Simulation summary

At the transition-state theory on r2SCAN+rVV10 level, the reaction Hf(NMe2)4 → Hf(NMe2)3* + NMe2* (Hf(NMe2)4 = tetrakis(dimethylamido)hafnium) at a full inhibitor layer of butanal (bound by butanal → C4H7O* + ½ H2; 6.1 per nm²) on Co (0001), bare (1.47 nm² supercell, gas pressure 10 Pa) (remark: not checked against measurements; a structure isn't fully relaxed; from a constrained structure, not a true saddle; the final products' energy is unknown; with estimated vibrations) shows a log10(r_net / s⁻¹) per site at 150 °C, competing reactions neglected of -68.9, a log10(r_net / s⁻¹) per site at 250 °C, competing reactions neglected of -56.8 and a log10(r_net / s⁻¹) per site at 350 °C, competing reactions neglected of -48.5.

At the transition-state theory on optB88-vdW//r2SCAN+rVV10 level, the reaction O-H* + HfCl4 → O-HfCl3* + HCl at a full inhibitor layer of benzoic acid (bound by PhCOOH + OH* → C7H5O2* + H2O; 3.4 per nm²) on a-SiO2 with a surface OH coverage of 4.1 per nm² (1.45 nm² supercell, gas pressure 10 Pa) (remark: not checked against measurements; one patch of a glass that a learned potential made; the slab has a lower form; with estimated vibrations) shows a log10(r_net / s⁻¹) per site at 150 °C, competing reactions neglected of -10.0, a log10(r_net / s⁻¹) per site at 250 °C, competing reactions neglected of -8.3 and a log10(r_net / s⁻¹) per site at 350 °C, competing reactions neglected of -7.1.

At the transition-state theory on optB88-vdW//r2SCAN+rVV10 level, the reaction CH3S* + H2O → MeSH + OH* at a full inhibitor layer of methanethiol (bound by MeSH → CH3S* + ½ H2; 8.1 per nm²) on W (110), bare (1.48 nm² supercell, gas pressure 10 Pa) (remark: r2SCAN+rVV10 missed its lab check on layers' densities and losses; a higher saddle may lie on the way; other bonds change too; the loss may only thin the layer) shows a log10(r_net / s⁻¹) per site at 150 °C, competing reactions neglected of -14.1, a log10(r_net / s⁻¹) per site at 250 °C, competing reactions neglected of -11.3, a log10(r_net / s⁻¹) per site at 350 °C, competing reactions neglected of -9.4 and a log10(r_net / s⁻¹) per site at 450 °C, competing reactions neglected of -8.0.

According to transition-state theory on r2SCAN+rVV10, the reaction Ru(tmm)(CO)3 → C7H5O3Ru* + H* (by C-H scission; Ru(tmm)(CO)3 = tricarbonyl(trimethylenemethane)ruthenium) at a full inhibitor layer of benzenethiol (bound by PhSH → C6H5S* + ½ H2; 1.9 per nm²) on bare Ru(0001) (1.57 nm² cell, gas at 10 Pa) (remark: not checked against measurements; assumes that the H is carried off; the inhibitors move aside, over an unknown barrier; the top may be a constrained point on the way into the layer; with estimated vibrations) has a log10(r_net / s⁻¹) per site at 150 °C, competing reactions neglected of -7.1, a log10(r_net / s⁻¹) per site at 250 °C, competing reactions neglected of -6.0 and a log10(r_net / s⁻¹) per site at 350 °C, competing reactions neglected of -5.2.